Calculated properties

## Ti2Ni intermetallic (Fd-3m, #227), In_Ti (6-fold site), 1 in 16
DFT-HSE06 results
substitution energy E_sub: 0.74 eV

## ScZr12Zn3 intermetallic (P4/mmm, #123), W_Zr (site 3 of 5), 1 in 24
MACE-MPA-0 (machine-learned potential) results
substitution energy E_sub: 0.91 eV